{"compound": "HfNb2TiC4", "space_group": "P2/m", "method": "r²SCAN", "electron-phonon coupling constant λ": 0.633, "electrons' mean free path at 300 K [nm]": 4.804}
{"compound": "Zr2PdSi2", "space_group": "Immm", "method": "GGA-PBEsol", "energy of formation [eV/atom]": -1.0}
{"compound": "Ba3Al2MoO9", "space_group": "P-3m1", "system": "under 2 GPa pressure", "method": "GGA-PBEsol", "volume [Å³/atom]": 12}
{"compound": "chlorine (Cl)", "space_group": "P21/c", "system": "under 3 GPa pressure", "method": "QSGW", "calculated band gap [eV]": 5.5}